α-cristobalite SiO2(101) with 4.9 single silanols per nm², band of the antisymmetric deformation of CH3 bonded to Si (4 modes per cell) at the reacting site after the step O-H* + SiMe3(NC4H8) → O-SiMe2(NC4H8)* + CH4, 1.6 nm² cell by PBEsol (remark: such values missed their lab check in r2SCAN+rVV10; the product may have lower forms) => harmonic freq. (intensity-weighted avg.) 1383 cm-1